Simulation summary

GaP (F-43m) with C on 1.56% of the P sites (3.9×10²⁰ cm⁻³), periodic array of neutral dopants, at the undoped r2SCAN lattice, site symmetry -43m by DFT (r2SCAN) (remark: not checked against measurements) => avg. NN bond length at the C atom 2.038 Å, C offset from the regular lattice position 0.00 Å, mean radius R1 of the replaced atom's first coordination shell in the dopant-free host 2.361 Å